Computed values

Within PET-MAD-S 1.6 (machine-learned potential), a neutral Pd-on-Ru antisite in RuPt4Pd3 in I4/mmm (32-atom cell, from the pure elements) is found to have a ΔE$_{f}$ of -0.50 eV.
The neutral point defect V$_{Mg}$ (site 2 of 2) in Mg$_{7}$TiH$_{16}$ in Fm$\bar{3}$m, No. 225 (pure-element reservoirs, 24-atom supercell) was studied in PBEsol, where its ΔE$_{f}$ equals 2.00 eV.
Within r2SCAN, the neutral point defect Sn$_{Ge}$ (next to 1 Se and 5 Te) in Sn$_{2}$Ge$_{4}$SeTe$_{5}$ in Pm, No. 6 (pure-element reservoirs, 24-atom supercell) is found to have a ΔE$_{f}$ of -0.40 eV.
Within LDA, the neutral point defect Si$_{Co}$ (12-fold site) in Co$_{6}$ZrSi$_{4}$ in P$\bar{6}$m2, No. 187 (pure-element reservoirs, 33-atom supercell) (remark: doubtful: it includes the strain energy of another functional's geometry) is found to have a ΔE$_{f}$ of 0.96 eV.
The neutral point defect N$_{i}$ in V$_{2}$AlN in R$\bar{3}$m, No. 166 (pure-element reservoirs, 28-atom supercell) was studied in MACE-MPA-0 (machine-learned potential), where its ΔE$_{f}$ equals -1.75 eV.
Within r²SCAN+SOC, the neutral point defect Y$_{Te}$ in Y$_{5}$SnTe$_{4}$ in I4/m, No. 87 (pure-element reservoirs, 30-atom supercell) (remark: doubtful: it includes the strain energy of another functional's geometry) is found to have a ΔE$_{f}$ of 5.71 eV.
The neutral point defect H$_{i}$ in AlBAs$_{2}$ in P1, No. 1 (pure-element reservoirs, 24-atom supercell) was studied in LDA (remark: doubtful: it includes the strain energy of another functional's geometry), where its ΔE$_{f}$ equals 1.01 eV.
A neutral S vacancy (next to 1 S) in a sheet of AsS2 (30-atom cell, S-rich) was studied in PBEsol, where its ΔE$_{f}$ equals 0.82 eV.